Computed values

Formula  Space group  Method  Result
lanthanum aluminum silicide La4AlSi3  Pmm2, #25  r2SCAN meta-GGA  second-order elastic constant C44 38.3 GPa; second-order elastic constant C55 30.9 GPa; second-order elastic constant C66 65.0 GPa
yttrium vanadium selenide YVSe4  P-1, #2  r²SCAN+rVV10  second-order elastic constant C24 0.0 GPa; second-order elastic constant C25 -1.0 GPa; second-order elastic constant C26 -2.8 GPa; second-order elastic constant C34 1.3 GPa; second-order elastic constant C35 2.2 GPa; second-order elastic constant C36 1.0 GPa
RhIr5B4  C2/m  r2SCAN meta-GGA  second-order elastic constant C46 25.8 GPa
HgCdTe2  Pbcn  r²SCAN+rVV10  second-order elastic constant C44 8.7 GPa; second-order elastic constant C55 23.9 GPa; second-order elastic constant C66 5.9 GPa
barium ruthenium gallium boride BaRu2Ga2B  P4/mmm, #123  r2SCAN meta-GGA  second-order elastic constant C11 286 GPa; second-order elastic constant C12 71.7 GPa; second-order elastic constant C13 33.9 GPa; second-order elastic constant C33 93.6 GPa; second-order elastic constant C44 63.0 GPa; second-order elastic constant C66 82.8 GPa
BaSrPd2Al4 intermetallic  Amm2, #38  r2SCAN meta-GGA  second-order elastic constant C11 108 GPa; second-order elastic constant C12 46.3 GPa; second-order elastic constant C13 32.2 GPa; second-order elastic constant C22 130 GPa; second-order elastic constant C23 27.5 GPa; second-order elastic constant C33 71.3 GPa
yttrium titanium niobium oxide YTiNbO6  P2_1/c, #14  r2SCAN meta-GGA  second-order elastic constant C44 68.4 GPa; second-order elastic constant C55 73.2 GPa; second-order elastic constant C66 102 GPa; second-order elastic constant C15 4.2 GPa; second-order elastic constant C25 4.9 GPa; second-order elastic constant C35 0.6 GPa
RbGdP4O12  P2_1/c, #14  r2SCAN meta-GGA  second-order elastic constant C11 95.5 GPa; second-order elastic constant C12 40.2 GPa; second-order elastic constant C13 34.8 GPa; second-order elastic constant C22 105 GPa; second-order elastic constant C23 51.2 GPa; second-order elastic constant C33 111 GPa
Y4AgSe2S  P2/m  r2SCAN meta-GGA  second-order elastic constant C44 53.2 GPa; second-order elastic constant C55 51.1 GPa; second-order elastic constant C66 37.3 GPa; second-order elastic constant C15 -18.7 GPa; second-order elastic constant C25 26.1 GPa; second-order elastic constant C35 -3.6 GPa
TlZnAsO4  P2_1, #4  r2SCAN meta-GGA  second-order elastic constant C44 20.7 GPa; second-order elastic constant C55 18.5 GPa; second-order elastic constant C66 14.4 GPa; second-order elastic constant C15 -3.1 GPa; second-order elastic constant C25 2.5 GPa; second-order elastic constant C35 -2.0 GPa
C9H8ClCoN3O3  Cc  r²SCAN+rVV10  second-order elastic constant C11 39.3 GPa; second-order elastic constant C12 43.7 GPa; second-order elastic constant C13 18.0 GPa; second-order elastic constant C22 94.2 GPa; second-order elastic constant C23 12.5 GPa; second-order elastic constant C33 28.4 GPa
chromium zirconium tantalum oxide CrZrTaO6  P4_2nm, #102  r²SCAN+U  second-order elastic constant C11 284 GPa; second-order elastic constant C12 196 GPa; second-order elastic constant C13 156 GPa; second-order elastic constant C33 462 GPa; second-order elastic constant C44 106 GPa; second-order elastic constant C66 215 GPa